crystal & space group & system & functional & remark & result \\
\hline
Pb₃SeZr₅ & P6₃/mcm, #193 & neutral Se vacancy (V_Se), supercell size: 36 atoms & DFT (LDA) & - & N(E) within ~0.4 eV of E_F 0.562 states/eV per atom \\
Ni4AgCu4Sn3 & Cm & Al substituting for Sn (next to 2 Ag, 6 Cu and 4 Ni), 1 in 9 & hybrid DFT (HSE06) & - & ΔE_sub -0.71 eV \\
AgHfInPd(110) surface & F4̄3m, #216 & slab thickness = 7.0 Å & MGGAC & - & calculated band gap 0.00 eV \\
MnNi₆Zn & P4/mmm, #123 & neutral Ni vacancy (V_Ni) (site 1 of 2), supercell size: 32 atoms & DFT (r2SCAN) & - & average outward relaxation of the first-neighbor shell around the defect -0.018 angstrom; displacement d_max of the most displaced host atom 0.059 angstrom \\
9R metallic lithium(0001) surface & R3̄m, #166 & slab thickness = 7.4 Å & PET-MAD-S 1.6 (machine-learned potential) & - & specific surface energy 0.51 J m⁻² \\
Mn₂Se₄Ti(010) surface & Cm, #8 & slab thickness = 7.0 Å & DFT-PBEsol & - & net spin moment 1.16 μB per atom \\
NbSnTi₂ & P4/mmm, #123 & Ta at the Ti position (Ta_Ti), substituted fraction x = 1/16 & r2SCAN+SOC & - & N(E) within ~0.4 eV of E_F 0.786 states/eV per atom \\
Hf₃La₂O₉ & I23, #197 & vanadium at the Hf position, substituted fraction x = 1/6 & RS-DDH & - & calculated energy gap between occupied and unoccupied states 3.602 eV; total spin moment per cell 1 Bohr magnetons; largest atomic spin magnetic moment 0.961 Bohr magnetons \\
NbMoCo8Al2 & P3m1 & neutral Mo-on-Al antisite (next to 3 Al, 12 Co and 1 Mo), 36-atom cell, from the pure elements & DFT-PBEsol & - & defect formation enthalpy ΔH_f 0.53 eV \\
TlCuS & P4/nmm & - & DFT-PBEsol & doubtful: the gap is so narrow that the bands may be crossed or inverted & calculated band gap 0.05 eV \\
MnFe2F8 & I-42m & (101) surface, 8.7 Å film & HISS & not the ground state; doubtful: this k-mesh is coarse for a metal & E_vac − E_CBM 6.53 eV \\
Cr₈Ru₅ & - & film with its surfaces parallel to the (101̄1) planes, thickness ~8 Å, Fe replacing the outermost Cr atoms & DFT (r2SCAN) & doubtful & electron work function 4.39 eV \\
YLuO3 & R3c & - & DFT (r2SCAN) & - & average volume per atom 14.0 Å³ per atom \\
BaPdO3 & C2/m & - & MACE-MPA-0+D3(BJ) (machine-learned potential) & - & bulk modulus K 69 GPa \\
Ag₃InLa₂Zn₄ & P4̄m2, #115 & neutral antisite La on the Zn sublattice (La_Zn) (site 1 of 3), supercell size: 30 atoms & DFT-PBEsol & - & N(E) within ~0.4 eV of E_F 0.673 states/eV per atom \\
AsP₂Se₆Tl & P2₁, #4 & - & DD-r2SCANH & - & calculated band gap 2.51 eV \\
Au₂Bi₃Cu₄Sn₃ & P3m1, #156 & Ag at the Au position (Ag_Au) (next to 6 Bi and 2 Cu), substituted fraction x = 1/6 & PET-MAD-S 1.6 (machine-learned potential) & - & ΔE_sub 0.33 eV \\
Cs₂H₆Si(110) surface & Fm3̄m, #225 & slab thickness = 8.9 Å & HISS+SOC & - & E_vac − E_CBM 1.63 eV \\
MgPd₂Zr & P4/mmm, #123 & - & hybrid DFT (HSE06) & - & N(E) within ~0.4 eV of E_F 0.528 states/eV per atom \\
TaIrZn2 & F-43m & Ni substituting for Zn (next to 4 Ir and 4 Zn), 1 in 16 & DFT (LDA) & doubtful & total spin moment per cell 0.004 Bohr magnetons; largest atomic spin magnetic moment 0.001 Bohr magnetons \\
CaLa₂Zn₃ & P4/mmm, #123 & Cd at the Zn position (Cd_Zn) (next to 4 Ca and 4 La), substituted fraction x = 1/12 & DFT-PBEsol & - & N(E) within ~0.4 eV of E_F 0.822 states/eV per atom \\
SrCuGe3 & Fmm2 & - & MACE-MPA-0 (machine-learned potential) & - & Hill-averaged shear modulus G_H 17.81 GPa; VRH-averaged elastic modulus E 48.09 GPa; Poisson's ratio (Voigt–Reuss–Hill average) 0.350; polycrystalline longitudinal sound velocity 3.618 km s⁻¹; polycrystalline transverse sound velocity 1.737 km s⁻¹; Debye temperature from elastic wave velocities 211.5 K \\
Cu₂GeS₂Te₂Zn & P1, #1 & - & DFT (r2SCAN) & - & average volume per atom 22.5 Å³ per atom \\
Cu₂In₄Sr₃ & C2/m, #12 & - & DFT-PBEsol & - & Debye temperature from elastic wave velocities 225.0 K \\
Na₃O₄Pu & Fmmm, #69 & Ce at the Pu position (Ce_Pu), substituted fraction x = 1/4 & HISS & - & calculated energy gap between occupied and unoccupied states 2.089 eV; total spin moment per cell 8 Bohr magnetons; largest atomic spin magnetic moment 2.677 Bohr magnetons \\
Br₄Cl₂ReTl₂(110) surface & C2/m, #12 & slab thickness = 17.2 Å & hybrid DFT (HSE06) & not the ground state & ionization potential (IP) 6.68 eV \\
Al₃CoPtRu & P4mm, #99 & - & LAK & - & N(E) within ~0.4 eV of E_F 0.300 states/eV per atom; spin polarisation near the Fermi level 0.91 %; largest atomic spin magnetic moment 0.850 Bohr magnetons \\
Se₆Sn₅ & C2/m, #12 & - & PET-OMAD-S (machine-learned potential) & - & enthalpy of formation -0.42 eV/atom \\
TaWAu & P4/nmm & (100) surface, 8.2 Å film & EAM (force field) & - & specific surface energy 2.04 J m⁻² \\
AlMoPd₆ & P4/mmm, #123 & Sn at the Al position (Sn_Al), substituted fraction x = 1/4 & hybrid DFT (HSE06) & - & N(E) within ~0.4 eV of E_F 0.320 states/eV per atom; spin polarisation near the Fermi level 48.22 %; largest atomic spin magnetic moment 1.527 Bohr magnetons \\
InBi2Te4 & R-3m & sheet, 1 layer & r2SCAN+D3(BJ) & - & avg. NN distance r_NN 3.068 angstrom; vertical distance between the top and bottom atoms 11.26 angstrom; unit-cell parameter a 4.348 angstrom \\
HfTiS2Se2 & C2/m & - & DFT (LDA) & - & N(E) within ~0.2 eV of E_F 0.133 states/eV per atom \\